First-principles data

Compound; Symmetry; Functional; Remark; Top optical phonon [cm-1]
Ba4In2O; I41/amd; DFT (PBEsol); without LO-TO splitting; 260
NbIrCo; P63/mmc, No. 194; DFT-LDA; without LO-TO splitting; 266